Calculated properties

According to DD-PBE0 on r2SCAN geometries, an extra Ir atom in H-free amorphous silicon oxycarbide with 9% C (charge 0, mean over cells' lowest sites) (remark: not checked against measurements; the glass is a bond-switching model; the glass settled further in some cells) has a solution energy (atomic Ir reference) of -2.53 eV.